DFT results

| Formula | Symmetry | Theory | Mass per unit volume [g/cm^3] | Mean nearest-neighbour distance [Å] | Unit-cell edge length a [Å] | Unit cell dimension c [Å] | Mean distance between the nickel site and the 12 closest atoms [Å] |
|---|---|---|---|---|---|---|---|
| tetragonal RuNi | P4/mmm | DFT (PBE) | 10.71 | 2.596 | 2.596 | 3.677 | 2.597 |